Compound & Theory & Defect formation energy E$_{form}$, taking the atom in crystalline silicon as the reference [eV] & hop reaction energy (E$_{FS}$ − E$_{IS}$) [eV] \\
\hline
elementary aluminum diffusion step from O to O past Si⁴⁺ at the interface of SiO$_2$ with (111)-oriented silicon (structural model A, site 6, Si-O-Si bridges of 130° and 120°) & PET-MAD (a learned potential) & 1.56 & 0.366 \\